DFT results

O in a subsurface interstice of the Mo/Si-terminated tetragonal MoSi2(110) slab (the most weakly bound atom of an adsorbed layer of 9.3 O atoms/nm² (5 per cell), with the others left on the surface, most stable site up to 2.15 Å deep) was studied in rev-vdW-DF2 (remark: metastable, as a structure with a displaced host atom lies lower), where its height of O relative to the top atomic plane of the clean surface equals -0.42 Å, its nearest-neighbor O–Si distance equals 1.66 Å, its r(O···O) to the closest other O in the layer equals 2.49 Å and its net Bader charge of O equals -1.42 e.